At the PBEsol level, a (001) thin film of MgNiSc (thickness t ≈ 8 Å (ordered-cell indices)) shows a lattice parameter along the a axis of 3.331 Å, a b of 17.43 Å, a mean NN distance of 2.540 Å and a thickness between the outermost atoms of 5.839 Å.

At the PBEsol level, Hg$_{2}$MgSTe$_{3}$Zn [Pm, no. 6] shows a Hill shear modulus of 15.27 GPa, an E$_{VRH}$ of 41.03 GPa, a maximum zone-centre vibrational frequency of the computational cell of 325.3 cm^-1, an energy relative to the composition-weighted average of MgZn$_{3}$STe$_{3}$ and MgHg$_{3}$STe$_{3}$ in their Pm forms of 2.400 meV per atom, a ν$_{VRH}$ of 0.343 and a speed of sound (longitudinal, polycrystalline) of 3.189 km/s.